Simulation summary

Cu2CoSrO4 [P4/mmm] was studied in PBEsol+SOC (remark: doubtful: the cell and its end members may not have kept one structure), where its mixing enthalpy with respect to P4/mmm SrCu3O4 and P4/mmm SrCo3O4 equals -32.34 meV atom⁻¹.